Calculated properties

When the aqueous cleavage of the Ge-O bond of Ge(OH)2F-OGe(OH)3 (a cluster model of GeO2) by HF2⁻ (3 further explicit waters, etchant at 1 mol/L, associative path) is calculated with ωB97M-V/C-PCM//B3LYP-D4 (remark: this method missed its lab check), the relative Gibbs energy of TS4 (Ge-O bond breaking, 25 °C, separated reactants set to zero) is -19.5 kJ mol⁻¹ and the Gibbs free energy of the product complex relative to the separated reactants at 25 °C is -36.9 kJ mol⁻¹. We ran r2SCAN+rVV10//rev-vdW-DF2 on the loss of CH2CHCH* from Ir(CH2CHCH)* to leave Ir* on the Si-terminated (011) facet of IrSi (axes chosen so that b < a < c) (remark: the same calculation in rev-vdW-DF2 missed its lab check; the surface itself rearranges) and found that its energy barrier for the surface reaction from the adsorbed initial state is 1.40 eV. We ran HSE06 ΔSCF on r2SCAN+rVV10 geometries on an N atom (in C3H9AlNO; bonded to 2 H and Al; accepting an H bond from O) of the adsorbed product of the step O-AlMe(OiPr)* + NH3 → O-Al(NH2)(OiPr)* + CH4 (earlier: AlMe2(OiPr) monomer binds at O-H and loses Me as CH4) on (101) face of alpha-cristobalite SiO2 carrying 4.9 hydroxyls per square nanometre as single silanols (adsorbate coverage of 0.61 per nm²) (remark: not checked against measurements; the product may have lower forms) and found that its ΔBE(N 1s) vs. gas-phase NH3 (reference N bonded to 3 H) is -1.49 eV. We ran HISS on N at the O position in InGaZnO4 (space group P2/m) (ordered-cation cell, O site, neighbours 3 In + 1 Zn, d_avg = 2.12 Å, M = 1 μB (q = +4), M = 2 μB (q = +3), metastable at q = +3) (remark: it has rearranged away from the named sites; one charge is never the lowest (negative U); an unsure charge correction; from an extrapolated curve; such barriers missed their lab check, and real ones can be far lower) and found that its classical barrier for electron capture at charge state +4 (configuration-coordinate diagram) is 0.00 eV, its Marcus barrier for conduction-band electron capture by the +4 charge state is 0.01 eV and its hole capture barrier from Marcus theory (initial charge state +3) is 0.91 eV. We ran r2SCAN on an In atom (bonded to 5 O; to 6 O without the defect; 3.84 Å from the defect) at an O vacancy holding one H (charge -1; as H on metal; the missing O was bonded to 2 In and 1 Ga; nearest metals Ga at 1.5 Å, In at 1.7 Å, In at 2.3 Å, Ga at 3.8 Å and In at 3.9 Å) in amorphous oxide with a metal composition of In:Ga:Zn = 2:1:1 (remark: not checked against measurements; a learned potential made the glass; metals trap two of the electrons, and in HSE06 such forms are almost never as stable as charge +1; without the cell's charged background, about 0.2 eV higher per unit of positive charge; with the core hole its sign may differ) and found that its initial-state indium 1s core-electron binding energy minus its mean value in the film without defects is -0.28 eV and its initial-state chemical shift of the In 1s XPS binding energy from the same atom's defect-free value is 0.00 eV. We ran r2SCAN+rVV10 on an isolated slab with 2 metal-atom layers built from bulk ferroelectric Pca21 HfO2 in the (111) orientation (1 by 2 cell, polar axis c, positive face gains and negative face loses 1 O²⁻ per 90 Å² cell, face names follow the film's polarization when cut) (remark: not checked against measurements; the film left that phase as it relaxed, and what it became depends on the search) and found that its avg. cation Bader charge, cation layer no. 1 from positive polar face is 2.60 e and its avg. cation Bader charge, cation layer no. 2 from positive polar face is 2.62 e. We ran CCSD(T)//ωB97X-D3(BJ) on the gas-phase electron-impact dissociative ionization SiH(CF3) + e⁻ → H⁺ + Si(CF3) + 2e⁻ (remark: not checked against measurements) and found that its thermochemical reaction threshold ΔE(0 K) is 16.87 eV. We ran HSE06 on interstitial Sc in c-Si (M_tot = 2 μ_B at q = +1, M_tot = 3 μ_B at q = 0) (remark: the spin is unsure; such values missed their lab check) and found that its luminescence band width at 0 K for capture of an electron by the defect with charge +1 is 0.08 eV and its emission FWHM at 0 K for hole capture in charge state 0 is 0.10 eV. We ran ωB97X-D3(BJ) on gaseous MnH(CO)3⁻ (doublet, anion of: tricarbonylhydridomanganese) and found that its min. Hirshfeld spin pop., single carbonyl ligand is -0.40 and its highest Hirshfeld spin population among the CO ligands is -0.20. We ran PBEsol ΔSCF on r2SCAN+rVV10 geometries on a surface O atom (bonded to 3 Mo, and to Si of the adsorbate; 0.3 Å above the adsorbate-free surface's top heavy atom; one of 2 alike) beside reacted Si2Cl6 (split into Cl4Si2 (on O) and 2 × Cl (on Mo)) on p(2×1)-O/Mo(110) (0.5 ML, threefold hollow) (adsorbate coverage of 0.89 per nm²) (remark: its lab check passed, but had no case like this; other products may be lower) and found that its oxygen 1s electron binding energy below the Fermi level after calibration against a single experimental peak is 531.90 eV. When the splitting of adsorbed TaNBr2 into adsorbed TaNBr and one bromine adatom on the nitrogen-terminated (10-11) plane of epsilon-phase TaN is calculated with rev-vdW-DF2, the breaking Ta-Br bond distance at the TS is 3.12 Å, the imaginary frequency of the transition state (magnitude, rigid slab) is 40 1/cm, the Bader charge on the adsorbate in the transition state (net) is -0.48 e and the E_ZPE(TS) − E_ZPE(IS) is -0.01 eV. When interstitial B in ordered Ga0.125Al0.875N (space group Cm) (alloy with ordered site occupancies) is calculated with DD-RSH-CAM (remark: a lower state may be missing; this method missed its lab check on levels), the emission FWHM at room temperature for hole capture in charge state +2 is 0.86 eV. When the aqueous-phase reaction of two molecules of HF with the Si model cluster SiH2(SiH3)-SiH3 that breaks the Si–Si bond (with 3 extra waters treated explicitly, 1 mol L⁻¹ preassembled etchant, direct pathway involving no adduct) is calculated with ωB97M-V/SMD//B3LYP-D4 (remark: this method missed its lab check), the Gibbs energy change ΔG for forming the prereaction complex from the separated reactants at 25 °C is 30.2 kJ mol⁻¹, the G(TS) − G(separated reactants) at 25 °C for forming Si-F, breaking Si-Si and transferring 5 H is 121.7 kJ mol⁻¹ and the Gibbs free energy of the product complex relative to the separated reactants at 25 °C is -52.0 kJ mol⁻¹. We ran optB86b-vdW on r2SCAN geometries on Ni migration by the vacancy mechanism in TiAlN2 (space group I41/amd) (an ordered alloy, on N's site, paired with a vacancy of N) (remark: not checked against measurements; activation energies built on it missed their lab check) and found that its migration energy for three-dimensional diffusion is 3.44 eV and its peak energy of the highest impurity–vacancy exchange step, measured from the most strongly bound impurity–vacancy pair is 1.26 eV. We ran vdW-DF2 on CH3COOH(ads) on clean Ir(111) (0.98 intact molecules per nm²) (remark: the same calculation in r2SCAN+rVV10 missed its lab check) and found that its adsorption energy E_ads (negative = exothermic) is -0.52 eV. When the band of the Mo-Cl stretch of Cl bonded to Mo (mixed with the skeletal bend at Mo bonded to C, Cl and two O; one mode per cell) at the reacting site after the step C-H* + MoO2Cl2 → C-MoO2Cl* + HCl on (111)-oriented diamond with hydrogen termination (one H per topmost C) (0.9 nm² surface cell) is calculated with r2SCAN+rVV10 (remark: not checked against measurements; the product may have lower forms), the IR intensity per cell with the field normal to the surface is 11 km/mol.